Computed values

According to r2SCAN, the (100) surface plane of C15 Laves phase BaPd₂ (No. 227) has a work function of 2.73 eV.